{"formula": "Cmc21 SrBi2Ta2O9(100) on Fm-3m Ar(100)", "xc": "r²SCAN+rVV10 with HSE06 band edges", "valence band offset ΔEv (positive if lower in Ar) [eV]": 2.55, "conduction band offset ΔEc (positive if lower in Ar) [eV]": -4.13}
{"formula": "Cu3AsS4(110)/SiSe2(100)", "xc": "r²SCAN+rVV10 with HSE06 band edges", "valence band offset ΔEv (positive if lower in SiSe2) [eV]": 1.18, "conduction band offset ΔEc (positive if lower in SiSe2) [eV]": -0.51}
{"formula": "NiF2(110)/AlSb(110)", "xc": "r²SCAN+rVV10 with HSE06 band edges", "valence band offset ΔEv (positive if lower in AlSb) [eV]": -3.74, "conduction band offset ΔEc (positive if lower in AlSb) [eV]": 0.69}
{"formula": "AlP(110)/Lu2WO6(001)", "xc": "r²SCAN+rVV10 with HSE06 band edges", "valence band offset ΔEv (positive if lower in Lu2WO6) [eV]": 2.97, "conduction band offset ΔEc (positive if lower in Lu2WO6) [eV]": 0.49}
{"formula": "Fdd2 PtF4(100) on R-3 In6WO12(0001)", "xc": "r²SCAN+rVV10 with HSE06 band edges", "valence band offset ΔEv (positive if lower in In6WO12) [eV]": -1.32, "conduction band offset ΔEc (positive if lower in In6WO12) [eV]": -1.74}
{"formula": "SrF2(110)/GaAs(110)", "xc": "r²SCAN+rVV10 with dielectric-dependent hybrid r²SCAN band edges", "remark": "this method missed its lab check", "valence band offset ΔEv (positive if lower in GaAs) [eV]": -8.62, "conduction band offset ΔEc (positive if lower in GaAs) [eV]": 2.40}
{"formula": "ZnFe2O4(100)/MgAl2O4(100)", "xc": "r²SCAN+rVV10 with HSE06 band edges", "valence band offset ΔEv (positive if lower in MgAl2O4) [eV]": 1.41, "conduction band offset ΔEc (positive if lower in MgAl2O4) [eV]": -2.97}
{"formula": "tetragonal ZrO2(100)/SnWO4(010)", "xc": "r²SCAN+rVV10 with HSE06 band edges", "valence band offset ΔEv (positive if lower in SnWO4) [eV]": -2.16, "conduction band offset ΔEc (positive if lower in SnWO4) [eV]": 1.76}